According to rev-vdW-DF2, the band of the rock of AsH2 bonded to Si (one mode per cell) at the reacting site after the step AsH3(g) → AsH2* + H* (at the two atoms of one dimer (bare Si and bare C)) on clean 2×1-reconstructed Si(001) surface (simulation cell of 2.4 nm²) (remark: not checked against measurements; the product may have lower forms) has an infrared intensity (per cell, field normal to the surface) of 0.1 km/mol.
According to r²SCAN+rVV10, the band of the C-C stretch of CH bonded to two C and Ru (mixed with the bend of CH bonded to two C and Ru; the 5th highest in wavenumber of 5 such; one mode per cell) at the reacting site after the step RuCp2 → Ru(C5H5)* + C5H5* on bare (0001)-oriented Ru (simulation cell of 1.0 nm²) (remark: not checked against measurements; the product may have lower forms) has an infrared intensity (per cell, field normal to the surface) of 0.0 km/mol.
According to rev-vdW-DF2, the band of the N-N stretch of NH2 bonded to N (one mode per cell) at the reacting site after the step O-MoCl4* + N2H4 → O-MoCl3(NHNH2)* + HCl (earlier: MoCl5 binds at O-H and loses Cl as HCl) on α-cristobalite SiO2(101) slab bearing 4.9 single silanols (≡Si-OH) per square nanometer of surface (simulation cell of 1.6 nm²) (remark: not checked against measurements; the product may have lower forms) has an infrared intensity (per cell, field normal to the surface) of 16 km/mol.
According to DFT (PBEsol), the band of the C-C stretch of C bonded to three C and Ru (mixed with the antisymmetric deformation of CH3 bonded to C; one mode per cell) at the reacting site after the step Ru(dmbd)(CO)3 → Ru(dmbd)(CO)2* + CO (dmbd = 2,3-dimethylbutadiene) on β-Si3N4(0001) functionalized with NH2 at 6.0/nm² and NH at 6.0/nm² (simulation cell of 1.5 nm²) (remark: not checked against measurements; the product may have lower forms) has an infrared intensity (per cell, field normal to the surface) of 0.1 km/mol.
According to r²SCAN+rVV10, the band of the symmetric C-H stretch of CH3 bonded to C (one mode per cell) at the reacting site after the step O-SiMe3* + ZnEt2 → O-ZnEt* + SiMe3Et (earlier: SiMe3(NMe2) binds at O-H and loses NMe2 as HNMe2) on hydroxylated α-Al2O3(0001) surface with 15.3 bridging OH groups per nm² (simulation cell of 1.4 nm²) (remark: not checked against measurements; the product may have lower forms) has an infrared intensity (per cell, field normal to the surface) of 0.5 km/mol.
According to DFT (PBEsol), the band of the Al-O stretch of O bonded to Al, Ga and In (mixed with the In-O stretch of O bonded to Al, Ga and In; the lower in wavenumber of 2 such; one mode per cell) at the reacting site after the step O-H* + O-AlMe2* → (O)2AlMe* + CH4 (earlier: AlMe3 monomer binds at O-H and loses Me as CH4) on amorphous InGaZnO4 with 6.9 OH/nm² (simulation cell of 1.2 nm²) (remark: not checked against measurements; one small patch, and a learned potential made the glass; another conformer than in r2SCAN+rVV10; the product may have lower forms; rough, from few k-points) has an infrared intensity (per cell, summed over both in-plane directions) of 220 km/mol.
According to rev-vdW-DF2, the band of the symmetric Mo-O stretch of O bonded to Mo (one mode per cell) at the reacting site after the step O-H* + MoO2Cl2 → O-MoO2Cl* + HCl on 4H-SiC(0001) surface with each topmost Si atom terminated by one OH group (simulation cell of 1.0 nm²) (remark: not checked against measurements; an idealized termination; the product may have lower forms) has an infrared intensity (per cell, field normal to the surface) of 27 km/mol.
According to r²SCAN+rVV10, the band of the Hf-Cl stretch of Cl bonded to two Hf (one mode per cell) at the reacting site after the step O-H* + HfCl4 → O-HfCl3* + HCl on hydroxylated m-HfO2(001) with 7.6 bridging OH/nm² (simulation cell of 1.1 nm²) (remark: not checked against measurements; the product may have lower forms; less sure, as it couples to atoms that were held) has an infrared intensity (per cell, field normal to the surface) of 3.1 km/mol.
At the DFT (PBEsol) level, the band of the symmetric Si-C stretch of CH3 bonded to Si (one mode per cell) at the reacting site after the step N-H* + SiMe3(NMe2) → N-SiMe3* + HNMe2 on GaN(10-10) with all Ga on-top sites singly occupied by NH2 and all N on-top sites by H (simulation cell of 1.0 nm²) (remark: not checked against measurements; another conformer than in r2SCAN+rVV10; the product may have lower forms) shows an infrared intensity (per cell, field normal to the surface) of 0.0 km/mol.